Simulation summary

With DD-r2SCANH with spin-orbit coupling, we obtain for CsCuO (Cmcm) a calculated band gap of 3.15 eV.
With HSE06, we obtain for ThTe2Br2 (C2/m) a calculated band gap of 0.79 eV.
With HSE06, we obtain for Cs3Ag3As2 (R-3m) a calculated band gap of 1.96 eV.
With HSE06, we obtain for TiSi₃Se₄S₄ (P4̄, No. 81) a calculated band gap of 2.02 eV.
Calculations on Si₂H(OH) (Cm, No. 8) with HSE06 yield a calculated band gap of 2.01 eV. Experiment gives Si2H(OH) (as-prepared planar siloxene) an optical gap of 2.6 eV (approximate, as prepared, absorption taken as 1 minus reflection, diffuse reflectance).
Calculations on Mg(OH)Cl (R3m) with r²SCAN yield a calculated band gap of 5.12 eV.
Calculations on radium vanadium nitride (RaV₂N₄) (I4/mmm, No. 139) with r²SCAN yield a calculated band gap of 0.11 eV.
Calculations on molybdenum chromium phosphide (MoCrP₂) (P6̄m2, No. 187) with r²SCAN yield a calculated band gap of 0.00 eV.
With HSE06, we obtain for Li₂HgSiTe₄ (I4̄2m, No. 121) a calculated band gap of 1.57 eV.
Calculations on K₂PoF₆ (P3̄1m, No. 162) with HSE06 yield a calculated band gap of 6.37 eV.
With G0W0 with spin-orbit coupling, we obtain for NaNbO₂(OH)₂ (Pc, No. 7) a calculated band gap of 5.85 eV.
Calculations on rubidium hexafluorohafnate(IV) (P3̄m1, No. 164) with HSE06 yield a calculated band gap of 9.53 eV.
With HSE06, we obtain for titanium tin oxide (TiSnO₄) (Cmm2, No. 35) a calculated band gap of 3.61 eV.
With HSE06, we obtain for ordered Cd₀.₅Zn₀.₅S (I4̄2d, No. 122) a calculated band gap of 2.60 eV.
Calculations on KNaTeO₃ (R3c, No. 161) with DD-RSH-CAM with spin-orbit coupling yield a calculated band gap of 6.74 eV.
Calculations on Sn₂SeBr₂ (R3̄m, No. 166) with HSE06+D3 yield a calculated band gap of 1.13 eV.